Computed values

Crystal, Symmetry, System, Theory, Remark, Result
gaseous Pd(NH2)(acac)⁻, -, "doublet, anion of: (acetylacetonato)(amido)palladium", ωB97X-D3(BJ), -, Pd–N distance 2.024 Å; length of the shortest bond between central Pd and ligand O 2.162 Å; longest center-to-ligand Pd–O distance 2.329 Å; smallest ∠(N–Pd–O) 112 degrees; maximum N-Pd-O angle 165 degrees; θ(O–Pd–O) 83 degrees
amorphous indium gallium zinc oxide with an atomic ratio of In:Ga:Zn = 4:1:1, -, "O atom (bonded to 4 In; 3.53 Å from the defect) at interstitial H (charge +1; as a hydroxyl; nearest metals In at 2.4 Å, In at 2.6 Å, In at 2.7 Å, Ga at 2.8 Å and Ga at 2.8 Å)", r2SCAN, such values missed their lab check; a learned potential made the glass; includes a lasting rearrangement of the glass, C_Q(¹⁷O) -2.31 MHz; electric-field-gradient (EFG) asymmetry η 0.47
Zn-Ti co-doped wurtzite GaN with 8.33% Zn and 8.33% Ti on the cation sites, -, "(0001) film at -2% biaxial strain, one quasi-random Ga40Zn4Ti4N48 cell, uniform polarization reversal through the layered hexagonal structure", HSE06 on r2SCAN+rVV10 geometries, not checked against measurements, ΔEsw (switching barrier) 578.3 meV per formula unit
cubic BN, F-43m, "C_N-H_i pair, charge -1, spin 1/2, about Cs symmetry, nucleus: N with 1 H at 1.04 Å and 3 B at 1.53 Å, 2.38 Å from the atom with the most spin", r2SCAN on HSE06 geometries, "this charge is never the stable one; the sign means little, as η is near 1", ¹⁴N nuclear quadrupole coupling constant 0.41 MHz
TS3 structure on the Hf–O cleavage pathway of Hf(OH)3-OHf(OH)3 (a molecular model of HfO2) reacting with H3PO4 in water, -, "1 further explicit water, etchant at 1 mol/L, a path on which the metal first binds the new group; at this point: Hf-O forms", ωB97M-V/SMD//B3LYP-D4, -, "Hf-O WBO (bond to leaving group) 0.51; net atomic charge of the hafnium centre from intrinsic atomic orbitals 1.81 e; IAO charge on the leaving O -0.80 e; WBI(Hf–O, forming) 0.07"
baddeleyite-type HfO2, -, "Nb_Hf-Zr_Hf pair, charge -1, spin 1, about C1 symmetry, nucleus: O with 1 Zr at 1.99 Å, 1 Hf at 2.07 Å and 1 Nb at 2.12 Å, 2.12 Å from the atom with the most spin", HSE06, -, ¹⁷O HFC principal value Aii (lowest in magnitude) 0.62 MHz; principal component of A(¹⁷O) with the second-largest magnitude 3.45 MHz; ¹⁷O principal hyperfine coupling constant (largest in magnitude) 6.09 MHz; core spin-polarisation contribution to A_iso(¹⁷O) 0.98 MHz
bare Mo(110), -, "C atom (bonded to 3 H and C) of intact adsorbed Pt(MeCp)Me3, coverage 0.89 per nm²", PBEsol ΔSCF on r2SCAN+rVV10 geometries, "not checked against measurements; partly dissociated, with a bond stretched by over 18%", "core-level C 1s binding-energy shift (relative to C bonded to 3 H and C in gaseous Pt(MeCp)Me3, after adding the adsorbate-free surface's work function) -1.11 eV"
"oxidation of the Si-H bond of SiH2(SiH3)-H by H2O2 in HF-containing aqueous solution, SiH2(SiH3)-H modelling Si", -, "3 further explicit waters, etchant at 1 mol/L, its parts already together, multistep oxidation", DLPNO-CCSD(T)/CBS//B3LYP-D4 plus ωB97M-V/SMD solvation, this method missed its lab check, "relative Gibbs energy of the pre-reactive complex (25 °C, separated reactants as zero) 30.2 kJ/mol; G(TS1) − ΣG(isolated reactants) at 25 °C (Si–F bond formation and 2 H transfers) 104.9 kJ/mol; relative Gibbs energy of the intermediate adduct (25 °C, separated reactants taken as zero) 97.6 kJ/mol; relative Gibbs energy of TS2 at 25 °C (forming H-O, breaking Si-H and O-O, transferring H, separated reactants = 0) 148.1 kJ/mol; relative free energy of the product complex (PC) at 25 °C, with the sum of the isolated reactants set to zero -402.2 kJ/mol"
InGaZnO4 glass, -, "reaction Ga-O + NH3 → Ga-NH2 + H-O of one molecule with one Ga-O bond, at one 1.84 Å bond picked as typical, with the attacked Ga bonded to 4 O, and the leaving O to 2 Ga and 1 Zn at angles of 118° and 122° to the bond", r2SCAN+rVV10, this method missed its lab check on reaction energies; a learned potential made the glass; other bonds change too; the search is unsure in glasses with a metal; the attacked bond doesn't fully break, reaction Gibbs energy at 25 °C and 1 bar partial pressure of each gas 2.57 eV; reaction Gibbs energy at 400 °C and 1 bar partial pressure of each gas 3.21 eV; reaction Gibbs energy at 900 °C and 1 bar partial pressure of each gas 4.02 eV
gas-phase protolysis MnCp2 + HI → MnCpI + CpH, -, -, ωB97X-D3(BJ), -, r(Mn–I) for the bond formed in the first product 2.52 Å; Mayer bond order (MBO) of the newly formed Mn–I bond in the first product 1.06; Hirshfeld partial charge on the Mn atom of the first product 0.36 e; length of the newly formed H–C bond in the second product 1.11 Å; Mayer bond index for the H-C bond formed in the second product 0.92
monoclinic ZrO2, P21/c, "N on O's site next to Y on Zr's site, charge +3, spin 1/2, on the O site with 3 Zr at a mean 2.09 Å, about C1 symmetry, nucleus: Zr with 7 O at 2.02 to 2.31 Å and 1 N at 2.62 Å, 2.62 Å from the atom with the most spin", HSE06, the isotropic part is numerically unsure by about 3 MHz; the isotropic part lacks core polarization, isotropic hyperfine parameter a for zirconium-91 -9.90 MHz
CH3C(CH)CH3* dissociation to CH3C(C)CH3* + H* on the RuAl(110) surface exposing both Al and Ru, -, -, r2SCAN+rVV10//rev-vdW-DF2, the same calculation in rev-vdW-DF2 missed its lab check; the slab's lower magnetic state isn't used, activation energy (Ea) relative to the adsorbed reactant state 0.25 eV
"InSb:Ge (F-43m, N_Ge = 4.5×10²⁰ cm⁻³, 3.12% of In sites)", -, "periodic array of neutral dopants, at the undoped r2SCAN+rVV10 lattice, site symmetry -43m", r2SCAN, not checked against measurements, avg. NN bond length at the Ge atom 2.730 Å; magnitude of the Ge off-centring from the lattice site 0.00 Å; mean undoped-host bond length at the substitution site 2.824 Å
W, Im-3m, "ordered alloy with Ge on 1 of 16 W sites, neutral W15Ge cell of symmetry Pm-3m, in tension along [100], other stresses relaxed", r2SCAN, -, elastic strain energy per atom under a tensile strain of 15% 251.9 meV atom⁻¹; elastic strain energy per atom under a tensile strain of 16.2% 280.1 meV atom⁻¹; elastic strain energy per atom under a tensile strain of 17.5% 307.3 meV atom⁻¹
amorphous In-Ga-Zn oxide (In:Ga:Zn = 10:1:1), -, "O atom (bonded to 4 In; 3.53 Å from the defect) at interstitial H (charge +1; as a hydroxyl; nearest metals In at 2.8 Å, Zn at 2.8 Å, In at 2.9 Å, Ga at 3.4 Å and In at 3.7 Å)", LAK on r2SCAN geometries, such values missed their lab check; a learned potential made the glass; includes a lasting rearrangement of the glass, C_Q(¹⁷O) 2.33 MHz
the gas-phase protolysis CuCl + HBr → CuBr + HCl, -, -, r2SCAN-D4//ωB97X-D3(BJ), the same calculation in ωB97M-V missed its lab check on transition metals' reaction enthalpies, ΔrH(298 K) -22.6 kJ/mol
α-cristobalite SiO2(101) with 4.9 single silanols per nm², -, "etch step (*O)3SiF + H2O(g) → (*O)2SiF(OH) + *OH (H2O breaking the Si-O back bond; biaxially strained by +4%), 1.76 nm² cell", r2SCAN+rVV10, not checked against measurements; the reference surface relaxed to a lower form, E_ads = E(surface + reactant) − E(surface) − E(reactant) -0.68 eV; reaction energy ΔEr (product relative to isolated reactants) 0.00 eV; relative energy of the product at the best site found (separated reactants as zero) -0.22 eV
ScAl, Pm-3m, "K migration by the vacancy mechanism, on Sc's site, paired with a vacancy of Sc, rich limits set by the pure elements or spontaneous vacancies, ignoring other compounds", PBEsol on r2SCAN geometries, "the same calculation in r2SCAN missed its lab check; the whole cell distorts, so it may depend on the cell's size; may not be converged with the cell's size; an upper bound; diffusion in real samples may be far faster", diffusion activation energy at the equilibrium vacancy concentration under Sc-rich conditions 3.04 eV; diffusion activation energy at the equilibrium vacancy concentration under Al-rich conditions 2.11 eV
"TiN(100) surface, no adsorbates or surface termination groups", -, "reaction B2H6 → H* + B2H5* (dissociative adsorption), 1.16 nm² cell", transition-state theory on RPBE//r2SCAN+rVV10, r2SCAN+rVV10 missed its lab check on barriers; a lower path may exist, "common logarithm of the barrier-crossing frequency per free site, in s⁻¹, from the gas at 1 Torr and 100 °C -21.2; common logarithm of the barrier-crossing frequency per free site, in s⁻¹, from the gas at 1 Torr and 200 °C -16.3; common logarithm of the barrier-crossing frequency per free site, in s⁻¹, from the gas at 1 Torr and 300 °C -13.1; common logarithm of the barrier-crossing frequency per free site, in s⁻¹, from the gas at 1 Torr and 400 °C -10.7"
anatase (TiO2), -, "Cr_Ti defect, charge 0, spin 1, about C2v symmetry, nucleus: O with 1 Cr at 1.77 Å and 2 Ti at 2.04 Å, 1.77 Å from the atom with the most spin", HSE06, -, p-orbital spin population in the atom's PAW sphere -0.095 electrons
Ga dangling bond with two Sb and one O back-bond near the Al2O3/Ga-terminated GaSb(001) interface, -, "0.2 Å into the GaSb from interface 1, the upper cation-terminated (001) face of GaSb against Al2O3, total charge 0, reaction: Ga• + H2O → Ga-OH + H", HSE06, "one path at one site in one model; the released atom ends up bonded, not free; the products have a lower arrangement; not checked against measurements", "final-state energy on the reaction path, measured from the unreacted neutral dangling bond and isolated H2O -0.06 eV"
the reaction Rh(acac)(CO)2* → Rh(acac)(CO)* + CO* on Rh(211) precovered with 5.6 CH3 per nm², -, "1.78 nm² cell, acac: acetylacetonate", harmonic transition-state theory on RPBE//rev-vdW-DF2, "may be too fast, as any rise to the separated fragments isn't counted", "log10 of the reactive sticking coefficient at 300 °C, neglecting site blocking by the layer -16.9"
ZnO, -, "In_Zn-V_O pair, net spin 1 μB at charge +2 and 0 μB at charge +1", r2SCAN, one charge is never the lowest (negative U); the pair isn't bound at some charges; one charge would lose its carrier to a band; from an extrapolated curve; such values missed their lab check, "E_rel (q = +2, from the q = +1 geometry) 0.58 eV; Huang–Rhys factor in charge state +2, starting from the geometry of charge state +1 33"
the transition state for diffusion of O into the Ru(10-10) surface, -, "the most weakly bound atom of an adsorbed layer of 10.1 O atoms/nm² (7 per cell), with the others left on the surface, between its most stable site on the surface and that up to 2.15 Å deep", rev-vdW-DF2, the saddle leads to a state with another adatom moved, "maximum host-atom displacement induced by all O atoms in the cell 1.14 Å; lattice distortion energy of the host per cell, induced by all O atoms together 3.61 eV"
(100)-oriented LiF surface, -, "ligand transfer F* + In(CH3)3 → CH3* + InF(CH3)2, which hands CH3 to a top Li atom (originally bonded to 5 F), 1.18 nm² cell", RPBE//r2SCAN+rVV10, r2SCAN+rVV10 missed its lab check on barriers; no saddle was found; the ligand ends on another atom, E(TS) − E(adsorbed state) 2.04 eV
CH2 adsorbed on Ir(100), -, -, r2SCAN+rVV10//rev-vdW-DF2, the same calculation in rev-vdW-DF2 missed its lab check, reaction energy of formation from gaseous CH4 and gaseous H2 0.30 eV
free-standing 4-cation-layer (10-10) slab of hexagonal P-3m1 La2O3, -, "indexed on a 3.9 × 3.9 × 6.1 Å cell, 2×1 cell, with 5 H2O taken up on each face per 48 Å² cell", r2SCAN+rVV10, this method missed its lab check, "surface energy (mean of both faces, relative to the crystal and free H2O at 0 K) -1.1 J/m²"
Cl on O's site in amorphous In-Zn oxide (In:Zn = 1:1), -, -, DD-PBE0, "a learned potential made the glass; not checked against measurements; the sites that gave a value needn't be typical; some of the neutral vacancies are shallow in r2SCAN, and may ionise in a larger cell", "standard deviation over sites of the Fermi level, counted upwards from the conduction band minimum, at which the ion takes two electrons and parts into a neutral O vacancy and a distant ion (charge +1) 0.18 eV"
the reaction CH3O* → HCHO* + H* on Al/Cu-terminated η2-CuAl(001) (axes b < c < a), -, -, optB88-vdW//rev-vdW-DF2, the same calculation in rev-vdW-DF2 missed its lab check, activation energy (Ea) relative to the adsorbed reactant state 1.46 eV
Si4O5N2 glass, -, "one NH3 molecule, at one cell's bottleneck, in a ring of 7 Si, 3 N and 4 O atoms, centred 1.95 Å from the nearest atom of the undisturbed glass, closest contact H to O 2.32 Å, at the transition state", r2SCAN+rVV10, a learned potential made the glass, 7th highest harmonic vibrational wavenumber of the guest in the rigid glass 480 cm⁻¹; 8th highest harmonic vibrational wavenumber of the guest in the rigid glass 470 cm⁻¹; 9th highest harmonic vibrational wavenumber of the guest in the rigid glass 300 cm⁻¹; 10th highest harmonic vibrational wavenumber of the guest in the rigid glass 240 cm⁻¹; 11th highest harmonic vibrational wavenumber of the guest in the rigid glass 190 cm⁻¹
β-Si3N4(0001) slab terminated by 6.0 OH and 6.0 NH per square nanometer of surface, -, "C atom (in C8H25N4Zr; bonded to 3 H and N; one of 8 alike) of reacted Zr(NMe2)4 (turned into C8H25N4Zr (with H from the slab, on O)), coverage 0.67 per nm²", r2SCAN ΔSCF on r2SCAN+rVV10 geometries, "not checked against measurements; the surface is metastable, as it has a lower form; other products may be lower", "C 1s chemical shift relative to C bonded to 3 H and N in gaseous tetrakis(dimethylamido)zirconium, averaged over 8 such atoms 0.13 eV; initial-state part of the C 1s shift (relative to C bonded to 3 H and N in gaseous Zr(NMe2)4, a mean over 8 such atoms) 0.96 eV; screening part of the C 1s XPS binding-energy shift relative to C bonded to 3 H and one N in gas-phase TDMAZ, averaged over 8 such atoms -0.83 eV"
"InP(110) surface, no adsorbates or surface termination groups", -, "reaction H2O → OH* + H* (dissociative adsorption), 1.47 nm² cell", transition-state theory on rev-vdW-DF2//r2SCAN+rVV10, r2SCAN+rVV10 missed its lab check on barriers, log10 of the rate coefficient in s⁻¹ for crossing the barrier out of the adsorbed state at 300 °C 2.3; log10 of the rate coefficient in s⁻¹ for crossing the barrier out of the adsorbed state at 400 °C 3.8